Simulation summary

Within RPBE, the •Si≡Si_2O defect in the near-interface region of HfO2/SiO2 on (001)-oriented Si (structural model 2) (0.5 Å into the Si from interface 1, the upper (001) face of Si against SiO2, total charge 0, reaction: Si• + H2O → Si-OH + H) (remark: one path at one site in one model; the released atom ends up bonded, not free; not checked against measurements) is found to have an IS energy referenced to the separated reactants, neutral dangling bond and gas-phase H2O of 0.05 eV, an energy of the transition state with respect to the neutral dangling bond plus free H2O of 0.47 eV and a final-state energy relative to the isolated neutral dangling bond and gas-phase H2O of -1.35 eV.